DFT results

monoclinic Bi3KS6Tl2 (C2/m, #12) by LAK (remark: doubtful: it includes the strain energy of another functional's geometry) -> ΔH_mix relative to TlBiS2 (R-3m) and KBiS2 (R-3m) -1.859 meV/atom